First-principles data

crystal; case; theory; remark; result
4H-SiC(0001) surface with each outermost Si atom capped by a single H; reaction RuO4 → RuO3(H)* + O(H)* (in which its Ru-O bond parts, with what it took from the surface in brackets), 0.98 nm² cell; rev-vdW-DF2//r2SCAN+rVV10; "not checked against measurements; a structure isn't fully relaxed; on the hexagonally stacked one of this polytype's two terraces"; reaction energy with the products still adsorbed, referenced to the separated reactants -4.13 eV
2-QL Ga₂S₃ film (α-In₂Se₃ prototype) with AcBbA–BcCaB stacking and a tetrahedral–tetrahedral interface; sites lettered from the bottom, anions in capitals; rev-vdW-DF2 with spin-orbit coupling; not checked against measurements; difference in mean electrostatic potential at the atomic sites (upper layer minus lower) -13.0 mV
AlH₂(OH₂)⁺ formation from gas-phase AlH₃(OH₂) (e⁻ + AlH₃(OH₂) → AlH₂(OH₂)⁺ + H + 2e⁻); -; ωB97M-V//ωB97X-D3(BJ); not checked against measurements; 0 K thermochemical threshold energy 9.25 eV
otherwise H-covered Si(110); band of the Si-H stretch of SiH bonded to three Si (one mode per cell) at the reacting site before the step SbH3(g) → SbH2* + H* (at two bonded surface atoms (bare Si and bare Si)), 1.3 nm² cell; rev-vdW-DF2; not checked against measurements; per-cell infrared absorption intensity for light polarized normal to the surface 8.2 km/mol